DFT results

Q: What does PW91 give for AuAg₃In₃Ga (space group Amm2, no. 38) (biaxial ε∥ = -2%, (010) plane)?
A: The density of states within about 0.2 eV of the Fermi energy is 0.336 states/eV per atom.

Task: estimate the r²SCAN+rVV10 result for TiMoN2 (space group P-6m2) (at 4 GPa).
Answer: density of states within about 0.2 eV of the Fermi energy 0.544 states/eV per atom and mean Fermi velocity ⟨vF⟩ 2.472 10⁵ m/s

Q: What does GGA-PBE give for InBSb₂ (space group P3m1, no. 156)?
A: The density of states within about 0.2 eV of the Fermi energy is 0.268 states/eV per atom and the mean Fermi velocity ⟨vF⟩ is 4.317 10⁵ m/s.

Q: What does r²SCAN give for ordered Sn₀.₃Si₀.₇ (space group I4̄m2, no. 119) (+0.75% axial strain in the [001] direction)?
A: The density of states within about 0.2 eV of the Fermi energy is 0.111 states/eV per atom, the ΔE vs. the undeformed cell is 0.396 meV/atom and the uniaxial stress (tension positive) is 0.739 GPa.

Q: What does r²SCAN+D3(BJ)-ATM give for Ba2BiNbO6 (space group P4/mmm)?
A: The density of states within about 0.2 eV of the Fermi energy is 0.120 states/eV per atom.

Task: estimate the LDA result for MgFeO₃ (space group R3̄, no. 148) (-2% axial strain in the [0001] direction).
Answer: density of states within about 0.2 eV of the Fermi energy 0.542 states/eV per atom, spin polarisation near the Fermi level -99.99 % and largest on-site spin moment 1.655 Bohr magnetons

Q: What does GGA-PBE give for W₇Nb (space group C2/m, no. 12)?
A: The density of states within about 0.2 eV of the Fermi energy is 0.411 states/eV per atom.

Q: What does rSCAN give for Pt₃ISn₂N (space group R3m, no. 160) (remark: doubtful)?
A: The density of states within about 0.2 eV of the Fermi energy is 0.216 states/eV per atom.

Q: What does revTPSS give for PdPtSbSn (space group P3m1, no. 156)?
A: The density of states within about 0.2 eV of the Fermi energy is 0.439 states/eV per atom and the mean Fermi velocity ⟨vF⟩ is 7.198 10⁵ m/s.

Task: estimate the r²SCAN result for ZrNb₃Mo₂C₃ (space group P3m1, no. 156).
Answer: density of states within about 0.2 eV of the Fermi energy 0.484 states/eV per atom

Task: estimate the GGA-PBE result for Au2AgSn (space group P-6m2) (+2% biaxial strain in the (0001) plane, other dimensions held).
Answer: density of states within about 0.2 eV of the Fermi energy 0.512 states/eV per atom

Q: What does GGA-PBE give for Al₂GaNAs₂ (space group Immm, no. 71) (pressurized to 2 GPa)?
A: The density of states within about 0.2 eV of the Fermi energy is 0.224 states/eV per atom.

Q: What does GGA-PBEsol give for a sheet of TiSeTe (cell parameters taken from MoSeTe)?
A: The density of states within about 0.2 eV of the Fermi energy is 0.783 states/eV per atom.

Q: What does r²SCAN give for Mo₂RuCo (space group P4/mmm, no. 123)?
A: The density of states within about 0.2 eV of the Fermi energy is 0.890 states/eV per atom, the mean Fermi velocity ⟨vF⟩ is 4.837 10⁵ m/s, the VRH shear modulus G is 123.6 GPa, the isotropic Young's modulus in the Voigt–Reuss–Hill (VRH) scheme is 323.9 GPa, the C11 is 519.5 GPa and the C12 is 106.8 GPa.

Task: estimate the LDA result for Ni2Si (space group P63/mmc) (on the lattice of Ni2Ge).
Answer: density of states within about 0.2 eV of the Fermi energy 0.577 states/eV per atom and largest on-site spin moment 0.000 Bohr magnetons

Q: What does optB88-vdW give for MoReS₃Se (space group P3m1, no. 156) (biaxial ε∥ = -2%, (0001) plane)?
A: The density of states within about 0.2 eV of the Fermi energy is 0.305 states/eV per atom.